DFT results

[RPBE] bcc W Σ9 (114)[1-10] symmetric tilt grain boundary, Si diffusion (remark: the same calculation in r2SCAN missed its lab check; may depend on the cell's width): migration barrier of the Si interstitial or interstitialcy (along [22-1]) = 4.17 eV